Calculations on a free-standing (-111) film of 6 cation layers cut from monoclinic (P21/c) ZrO2 (bare, doped with 1 Sr for Zr and 1 O vacancy per 44 Å² cell, dopants in the middle layers) with one-shot HSE06 on r2SCAN+rVV10 orbitals and geometries (remark: not checked against measurements) yield a dopant formation energy with rock-salt SrO as source and monoclinic ZrO₂ as sink of 1.453 eV per Sr.